Relaxed structures from a DFT study of Cr on Zn's site in Zn2SnO4 (P4122)

They can include metastable forms and reference structures, such as a clean host or a free molecule. Learned potentials proposed many of the starting structures, and made any amorphous part.

A periodic cell (CrO64Sn16Zn31, charge +1, net moment 3 μB), relaxed in DD-RSH-CAM with forces of up to 0.14 eV/Å left:
112
Lattice="6.133 6.133 -8.6148 6.133 -6.133 -8.6148 -6.133 6.133 -8.6148" pbc="T T T"
Zn 4.722 6.122 -23.675
O 4.529 3.199 -21.64
O 4.549 6.043 -21.589
Zn 6.128 4.728 -21.531
O 7.718 3.197 -21.429
Zn 4.579 7.671 -20.442
O 2.925 4.526 -19.482
Sn 7.581 3.065 -19.381
O 6.223 4.55 -19.429
O 2.903 1.585 -19.267
O 6.219 1.576 -19.318
O 9.063 1.588 -19.274
O 2.921 7.723 -19.276
Zn 4.588 4.594 -18.305
O 7.728 0.075 -17.275
O 1.486 2.868 -17.319
O 7.75 2.932 -17.33
O 1.573 6.217 -17.281
O 1.588 9.074 -17.334
O 4.526 0.075 -17.187
O 1.473 0.165 -17.248
O 10.781 0.164 -17.214
Sn 3.066 1.443 -17.226
Zn 6.127 1.375 -17.23
Sn 9.189 1.444 -17.236
O 4.545 6.223 -17.181
Sn 3.06 7.583 -17.226
O 4.504 2.932 -17.132
Zn 7.666 4.594 -16.157
Zn 1.535 4.601 -16.137
Zn 1.528 10.712 -16.144
O -0.075 1.578 -15.228
O 3.191 1.587 -15.188
O 9.352 1.585 -15.194
O 3.193 7.721 -15.179
Zn 4.727 -0.007 -15.073
O 6.035 1.576 -15.144
Sn -1.465 3.072 -15.059
Sn 4.673 3.065 -15.081
Zn -1.403 6.136 -15.075
Zn 4.728 6.133 -15.079
O -0.097 7.71 -15.128
Sn -1.457 9.194 -15.077
O 3.189 -1.595 -14.974
O 9.336 -1.584 -14.976
O -0.103 4.544 -15.025
O 3.188 4.532 -14.976
O 6.031 4.55 -15.033
O -0.107 10.692 -15.027
Zn 1.558 1.543 -13.996
Zn 7.67 1.545 -14.002
Zn 1.543 7.677 -13.999
O 4.534 -2.938 -13.025
O 4.546 -0.096 -12.975
O -1.595 3.185 -13.025
O 4.536 3.197 -13.033
O -1.588 6.038 -12.97
O 4.553 6.04 -12.967
Sn 3.057 -1.456 -12.922
Sn 9.193 -1.455 -12.923
Zn 6.125 -1.395 -12.931
O 1.569 -0.093 -12.88
O 7.709 -0.096 -12.877
Zn -0.004 4.738 -12.916
Sn 3.065 4.678 -12.926
Zn 6.126 4.728 -12.931
O 1.576 6.037 -12.872
O 7.716 -2.948 -12.822
O 1.587 3.195 -12.821
O 7.725 3.199 -12.822
Zn 4.564 7.675 -11.85
Zn 4.578 1.544 -11.848
Zn -1.548 7.677 -11.845
O 2.933 -1.601 -10.871
O -3.215 4.548 -10.871
O 2.932 4.538 -10.873
Sn 7.586 -3.061 -10.788
O 6.224 -1.589 -10.822
Zn 1.393 0 -10.769
Zn 7.524 0.003 -10.772
Sn 1.449 3.059 -10.767
Sn 7.578 3.061 -10.77
O 0.091 4.549 -10.819
O 6.228 4.559 -10.82
Zn 1.394 6.126 -10.774
O 0.087 1.575 -10.72
O 2.928 1.589 -10.668
O 6.217 1.577 -10.719
O 6.196 -4.556 -10.619
Zn 4.586 -1.531 -9.71
Zn -1.547 4.564 -9.699
Zn 4.593 4.578 -9.704
O 1.576 0.09 -8.666
O 1.589 2.928 -8.719
Cr 6.127 -4.651 -8.616
O 4.548 0.084 -8.566
Zn -0.006 1.394 -8.616
Zn 6.127 1.395 -8.616
Sn 3.061 1.45 -8.622
O 4.635 -3.264 -8.528
O -1.6 2.927 -8.513
O 4.533 2.94 -8.513
Zn 1.536 4.564 -7.534
O 3.2 1.59 -6.572
O -0.099 1.576 -6.513
Sn -1.461 3.059 -6.465
O 3.196 -1.607 -6.366
O -0.103 4.55 -6.414
Zn 1.543 1.538 -5.405
Sn 3.062 -1.455 -4.31
O 1.573 -0.09 -4.258
Zn 1.399 -0.011 -2.172

A periodic cell (CrO64Sn16Zn31, charge +4, net moment 4 μB), relaxed in DD-RSH-CAM with forces of up to 0.16 eV/Å left:
112
Lattice="6.133 6.133 -8.6148 6.133 -6.133 -8.6148 -6.133 6.133 -8.6148" pbc="T T T"
Zn 4.69 6.128 -23.673
O 6.016 4.589 -23.644
O 4.521 3.198 -21.628
O 4.534 6.041 -21.626
Zn 6.123 4.749 -21.506
O 7.702 3.21 -21.436
Zn 4.37 7.678 -20.597
O 2.94 4.53 -19.476
Sn 7.561 3.046 -19.389
O 6.253 4.577 -19.418
O 2.874 1.554 -19.251
O 6.205 1.571 -19.302
O 9.059 1.586 -19.279
O 2.903 7.722 -19.288
Zn 4.612 4.601 -18.305
O 7.739 0.065 -17.285
O 1.466 2.841 -17.306
O 7.774 2.944 -17.338
O 1.582 6.247 -17.275
O 1.626 9.099 -17.337
O 4.505 0.069 -17.183
O 1.408 0.207 -17.214
O 10.846 0.192 -17.235
Cr 0.011 1.435 -17.239
Zn 6.122 1.365 -17.227
Sn 9.177 1.438 -17.247
Sn 3.079 1.461 -17.21
O 4.601 6.243 -17.198
Sn 3.101 7.581 -17.237
Zn 0.121 7.675 -17.165
O 4.502 2.943 -17.132
Zn 1.539 4.637 -16.125
Zn 7.664 4.578 -16.149
Zn 1.524 10.695 -16.113
O -0.036 1.632 -15.356
O 3.199 1.59 -15.182
O 6.039 1.58 -15.158
O 9.386 1.587 -15.216
O 3.212 7.727 -15.188
Zn 4.729 0.005 -15.065
Sn -1.471 3.112 -15.113
Sn 4.685 3.074 -15.084
Zn 4.718 6.134 -15.055
O -0.09 7.728 -15.136
Sn -1.453 9.219 -15.056
O 3.18 -1.587 -14.982
O 3.195 4.543 -14.979
O -0.119 4.588 -15.041
O 6.04 4.565 -15.033
Zn -1.354 6.201 -14.893
Zn 7.654 1.535 -14.017
Zn 1.61 1.552 -13.988
Zn 1.575 7.684 -13.991
O -1.6 3.191 -13.081
O 4.523 -2.927 -13.012
O 4.534 -0.092 -12.965
O 4.541 3.206 -13.033
O 4.565 6.048 -12.959
Sn 9.179 -1.46 -12.927
Sn 3.041 -1.448 -12.943
Zn 6.124 -1.387 -12.937
O 7.711 -0.088 -12.869
Zn 0.008 4.714 -12.897
Sn 3.077 4.694 -12.934
Zn 6.133 4.731 -12.938
O -1.577 6.028 -12.912
O 1.575 6.036 -12.873
O 7.724 -2.963 -12.8
O 1.56 -0.057 -12.835
O 1.593 3.196 -12.812
O 7.74 3.189 -12.832
Zn 4.594 1.552 -11.864
Zn 4.516 7.677 -11.877
Zn -1.555 7.684 -11.814
O 2.933 -1.624 -10.886
O 0.02 1.597 -10.892
O -3.203 4.536 -10.874
O 2.976 4.556 -10.869
Sn 7.622 -3.053 -10.769
O 6.249 -1.599 -10.839
Zn 7.508 0.016 -10.759
Sn 1.512 3.132 -10.766
Sn 7.578 3.068 -10.778
O 0.101 4.537 -10.813
O 6.256 4.585 -10.818
Zn 1.382 6.146 -10.789
Zn 1.529 -0.086 -10.709
O 6.189 1.592 -10.655
O 2.893 1.592 -10.649
O 6.159 -4.514 -10.494
Zn 4.601 -1.753 -9.863
Zn -1.545 4.562 -9.689
Zn 4.635 4.573 -9.731
O 4.52 -0.007 -8.721
O 1.599 0.111 -8.662
O 1.525 2.912 -8.73
O 4.665 -3.306 -8.569
Sn 3.031 1.524 -8.6
O -1.535 2.892 -8.525
O 4.549 2.915 -8.51
Zn 0.037 1.366 -8.435
Zn 1.504 4.595 -7.517
O 3.249 1.548 -6.58
O -0.091 1.581 -6.45
Sn -1.465 3.068 -6.453
O 3.23 -1.544 -6.396
O 3.186 4.53 -6.374
O -0.113 4.557 -6.403
Zn 1.553 1.535 -5.366
Sn 3.06 -1.456 -4.313
O 1.581 -0.09 -4.25
Zn 1.452 -0.019 -2.195

A periodic cell (CrO64Sn16Zn31, charge +3, net moment 3 μB), relaxed in DD-RSH-CAM with forces of up to 0.12 eV/Å left:
112
Lattice="6.133 6.133 -8.6148 6.133 -6.133 -8.6148 -6.133 6.133 -8.6148" pbc="T T T"
O 6.018 4.582 -23.64
Zn 4.694 6.12 -23.648
O 4.536 3.199 -21.63
O 4.556 6.047 -21.59
Sn 3.066 4.675 -21.53
Zn 6.124 4.713 -21.539
O 7.721 3.208 -21.418
Zn 4.559 7.676 -20.447
O 2.935 4.528 -19.472
Sn 7.575 3.09 -19.372
O 6.243 4.595 -19.415
O 2.871 1.569 -19.259
O 6.219 1.594 -19.303
O 9.059 1.606 -19.271
O 2.918 7.728 -19.271
Zn 4.599 4.617 -18.295
O 7.756 0.061 -17.279
O 1.461 2.836 -17.306
O 7.772 2.918 -17.32
O 1.575 6.211 -17.278
O 1.586 9.077 -17.333
O 4.514 0.08 -17.188
O 1.408 0.209 -17.217
O 10.861 0.197 -17.242
Cr 0.009 1.441 -17.238
Zn 6.132 1.356 -17.228
Sn 9.203 1.434 -17.246
Sn 3.078 1.461 -17.224
O 4.57 6.258 -17.191
Zn 0.019 7.531 -17.222
Sn 3.048 7.583 -17.22
O 4.5 2.948 -17.129
Zn 1.542 4.617 -16.117
Zn 1.523 10.675 -16.112
Zn 7.664 4.401 -16.019
O -0.03 1.607 -15.353
O 3.202 1.584 -15.195
O 6.049 1.581 -15.151
O 9.393 1.57 -15.207
O 3.206 7.722 -15.176
Zn 4.737 -0.01 -15.073
Sn -1.454 3.084 -15.07
Sn 4.673 3.061 -15.073
Zn 4.741 6.139 -15.092
Zn -1.399 6.151 -15.073
O -0.09 7.722 -15.13
Sn -1.446 9.205 -15.062
O 3.191 -1.6 -14.976
O 9.341 -1.583 -14.973
O 3.197 4.537 -14.974
O 6.026 4.546 -15.013
O -0.103 4.552 -15.033
Zn 7.671 1.529 -13.988
Zn 1.605 1.563 -14.015
Zn 1.551 7.679 -13.992
O 4.54 -2.943 -13.016
O 4.546 -0.099 -12.975
O -1.576 3.178 -13.041
O 4.536 3.194 -13.027
O -1.584 6.039 -12.976
O 4.563 6.05 -12.963
Sn 3.064 -1.459 -12.928
Zn 6.131 -1.398 -12.93
O 1.568 -0.088 -12.942
O 7.716 -0.101 -12.87
Sn -3.061 4.674 -12.917
Zn 0.003 4.746 -12.922
Sn 3.075 4.683 -12.927
Zn 6.133 4.733 -12.926
O 1.585 6.04 -12.865
O 7.715 -2.955 -12.8
O 1.593 3.192 -12.83
O 7.739 3.197 -12.826
Zn 4.592 1.538 -11.859
Zn 4.518 7.677 -11.862
Zn -1.541 7.673 -11.843
O 2.905 -1.547 -10.855
Zn 1.363 0.053 -10.936
O 2.95 4.525 -10.87
O -3.209 4.558 -10.868
Sn 7.598 -3.038 -10.77
O 6.227 -1.586 -10.817
Zn 7.522 0.017 -10.774
Sn 1.455 3.078 -10.785
Sn 7.583 3.067 -10.773
O 0.097 4.556 -10.816
O 6.259 4.589 -10.827
Zn 1.389 6.139 -10.781
O 2.892 1.543 -10.653
O 0.092 1.585 -10.717
O 6.211 1.592 -10.711
O 6.159 -4.52 -10.494
Zn 4.593 -1.51 -9.729
Zn -1.549 4.582 -9.705
Zn 4.628 4.578 -9.746
Zn -0.104 1.546 -8.678
O 1.577 2.884 -8.724
O 4.529 0.1 -8.575
Sn 3.127 1.529 -8.631
O 4.673 -3.298 -8.542
O 1.614 0.005 -8.543
O -1.617 2.951 -8.514
O 4.56 2.986 -8.516
Zn 1.539 4.564 -7.52
O -0.07 1.576 -6.572
O 3.204 1.604 -6.593
Sn -1.457 3.059 -6.456
O 3.207 -1.623 -6.359
O -0.098 4.545 -6.412
Zn 1.547 1.547 -5.409
O 1.584 -0.081 -4.266
Zn 1.445 -0.006 -2.208

A periodic cell (CrO64Sn16Zn31, charge +4), relaxed in HSE06 with forces of up to 0.12 eV/Å left:
112
Lattice="6.133 6.133 -8.6148 6.133 -6.133 -8.6148 -6.133 6.133 -8.6148" pbc="T T T"
Zn 4.7 6.13 -23.672
O 6.03 4.595 -23.638
O 4.531 3.196 -21.62
O 4.545 6.061 -21.616
Zn 6.118 4.752 -21.508
O 7.704 3.212 -21.443
Zn 4.448 7.677 -20.538
O 2.94 4.535 -19.467
Sn 7.555 3.055 -19.386
O 6.233 4.585 -19.425
O 2.864 1.54 -19.267
O 6.185 1.57 -19.304
O 9.054 1.584 -19.289
O 2.911 7.719 -19.297
Zn 4.605 4.591 -18.31
O 7.731 0.051 -17.291
O 1.472 2.849 -17.301
O 7.763 2.939 -17.325
O 1.569 6.222 -17.284
O 1.593 9.075 -17.323
O 4.511 0.055 -17.184
O 1.395 0.19 -17.202
O 10.842 0.168 -17.229
Cr 0.026 1.422 -17.246
Zn 6.126 1.355 -17.226
Sn 9.186 1.431 -17.248
Sn 3.082 1.458 -17.215
O 4.607 6.228 -17.205
Zn 0.08 7.629 -17.188
Sn 3.096 7.567 -17.24
O 4.512 2.944 -17.147
Zn 7.663 4.572 -16.153
Zn 1.546 4.617 -16.13
Zn 1.522 10.679 -16.11
O -0.028 1.614 -15.345
O 3.196 1.586 -15.177
O 6.057 1.57 -15.157
O 9.38 1.577 -15.2
O 3.209 7.715 -15.18
Zn 4.738 0.004 -15.067
Sn -1.462 3.105 -15.1
Sn 4.698 3.072 -15.084
Zn 4.728 6.136 -15.059
O -0.072 7.719 -15.146
Sn -1.443 9.216 -15.054
O 3.174 -1.585 -14.993
O 6.037 -1.57 -15.021
O -0.099 4.583 -15.044
O 3.199 4.552 -14.991
O 6.053 4.572 -15.032
Zn -1.36 6.183 -14.945
Zn 7.67 1.537 -14.016
Zn 1.597 1.561 -14.002
Zn 1.572 7.687 -13.991
O -1.584 3.186 -13.054
O 4.533 -2.932 -13.006
O 4.54 -0.073 -12.971
O 4.547 3.208 -13.022
O 4.571 6.067 -12.959
Sn 9.184 -1.453 -12.926
Sn 3.049 -1.44 -12.937
Zn 6.119 -1.379 -12.937
O 7.701 -0.077 -12.867
Zn 0.006 4.72 -12.908
Sn 3.074 4.703 -12.932
Zn 6.133 4.744 -12.94
O -1.573 6.044 -12.938
O 1.565 6.051 -12.872
O 7.71 -2.961 -12.812
O 1.547 -0.038 -12.841
O 1.579 3.192 -12.826
O 7.726 3.189 -12.84
Zn 4.576 1.558 -11.869
Zn 4.516 7.687 -11.868
Zn -1.562 7.686 -11.827
O 2.933 -1.592 -10.863
O -3.203 4.549 -10.86
O 2.966 4.558 -10.856
Sn 7.603 -3.045 -10.772
O 6.224 -1.585 -10.833
Zn 7.507 0.011 -10.768
O 0.043 1.538 -10.802
Sn 1.498 3.115 -10.774
Sn 7.574 3.069 -10.782
O 0.079 4.53 -10.817
O 6.246 4.597 -10.815
Zn 1.365 6.142 -10.789
Zn 1.494 -0.062 -10.729
O 2.906 1.583 -10.662
O 6.171 1.579 -10.662
O 6.132 -4.519 -10.496
Zn 4.598 -1.667 -9.798
Zn -1.55 4.563 -9.691
Zn 4.624 4.579 -9.724
O 1.609 0.09 -8.664
O 1.528 2.911 -8.72
O 4.672 -3.293 -8.567
O 4.589 0.03 -8.637
Sn 3.049 1.504 -8.606
Zn 0.035 1.372 -8.485
O -1.543 2.902 -8.538
O 4.55 2.929 -8.522
Zn 1.515 4.586 -7.522
O 3.24 1.549 -6.57
O -0.071 1.575 -6.484
Sn -1.455 3.069 -6.455
O 3.22 -1.552 -6.405
O 3.187 4.54 -6.383
Zn 1.559 1.545 -5.381
Sn 3.06 -1.454 -4.314
O 1.576 -0.073 -4.258
Zn 1.445 -0.014 -2.207

A periodic cell (CrO64Sn16Zn31, charge +3, net moment 1 μB), relaxed in HSE06 with forces of up to 0.13 eV/Å left:
112
Lattice="6.133 6.133 -8.6148 6.133 -6.133 -8.6148 -6.133 6.133 -8.6148" pbc="T T T"
O 6.013 4.601 -23.647
Zn 4.686 6.123 -23.638
O 4.531 3.195 -21.634
O 4.553 6.067 -21.584
Zn 6.125 4.74 -21.538
O 7.713 3.197 -21.447
Zn 4.564 7.684 -20.446
O 2.928 4.53 -19.471
Sn 7.57 3.062 -19.39
O 6.212 4.558 -19.447
O 2.876 1.56 -19.274
O 6.194 1.569 -19.313
O 9.056 1.576 -19.278
O 2.924 7.724 -19.271
Zn 4.595 4.49 -18.383
O 7.735 0.057 -17.278
O 10.857 0.188 -17.261
O 1.452 2.837 -17.297
O 7.745 2.945 -17.323
O 1.609 6.203 -17.278
O 1.567 9.105 -17.326
O 4.517 0.048 -17.182
O 1.413 0.165 -17.231
Zn 6.122 1.348 -17.239
Sn 3.062 1.429 -17.223
Sn 9.17 1.453 -17.239
O 4.497 2.934 -17.153
O 4.572 6.181 -17.239
Sn 3.021 7.644 -17.22
Zn 7.662 4.603 -16.165
Zn 1.54 4.6 -16.126
Zn 1.514 10.704 -16.117
O -0.009 1.609 -15.352
O 9.393 1.547 -15.191
O 3.202 1.593 -15.185
O 6.062 1.585 -15.163
O 3.228 7.679 -15.181
Zn 4.75 0.007 -15.065
Sn -1.468 3.097 -15.081
Sn 4.693 3.084 -15.093
Zn -1.385 6.151 -15.071
O -0.065 7.718 -15.142
Sn -1.45 9.196 -15.082
O 9.334 -1.574 -14.993
O -0.086 4.551 -15.033
O 3.212 4.58 -15.002
O 6.034 4.594 -15.044
Zn 4.759 6.176 -14.953
Zn 1.61 1.544 -13.991
Zn 7.675 1.543 -14.004
Zn 1.546 7.678 -13.993
O 4.545 -2.941 -13.005
O 4.55 -0.074 -12.981
O -1.583 3.178 -13.04
O 4.545 3.206 -13.032
O -1.58 6.05 -12.979
Sn 9.192 -1.451 -12.928
Sn 3.055 -1.441 -12.924
Zn 6.123 -1.38 -12.924
O 1.554 -0.069 -12.885
O 7.705 -0.08 -12.875
Zn -0.004 4.746 -12.92
Sn 3.062 4.683 -12.92
Zn 6.136 4.717 -12.925
O 1.573 6.05 -12.874
O 4.566 6.061 -12.925
O 7.702 -2.954 -12.817
O 1.577 3.184 -12.843
O 7.718 3.198 -12.845
Zn 4.576 1.552 -11.853
Zn -1.553 7.674 -11.856
Zn 4.529 7.698 -11.837
O 2.927 -1.593 -10.865
O 2.937 4.538 -10.859
O -3.21 4.555 -10.863
Sn 7.585 -3.049 -10.775
O 6.217 -1.58 -10.815
Zn 1.378 -0.001 -10.762
Zn 7.517 0.015 -10.781
Sn 1.446 3.058 -10.781
Sn 7.566 3.072 -10.785
O 0.078 4.547 -10.825
O 6.226 4.587 -10.822
Zn 1.378 6.123 -10.779
O 0.044 1.561 -10.673
O 2.921 1.579 -10.68
O 6.203 1.58 -10.711
O 6.149 -4.536 -10.513
Zn 4.579 -1.534 -9.73
Zn 4.599 4.532 -9.738
Zn -1.548 4.562 -9.712
O 1.543 0.097 -8.665
O 1.578 2.926 -8.708
Cr 6.106 -4.711 -8.609
O 4.651 -3.292 -8.552
O 4.561 0.056 -8.568
Sn 3.077 1.434 -8.625
Zn 6.122 1.38 -8.623
Zn 0.063 1.502 -8.578
O -1.57 2.897 -8.524
O 4.542 2.94 -8.532
Zn 1.541 4.568 -7.528
O 3.206 1.583 -6.568
O -0.081 1.576 -6.527
O 3.189 -1.6 -6.385
Sn -1.452 3.076 -6.448
O -2.955 4.532 -6.375
O -0.087 4.563 -6.412
Zn 1.567 1.547 -5.403
Sn 3.059 -1.444 -4.317
O 1.561 -0.069 -4.259
Zn 1.423 -0.012 -2.197
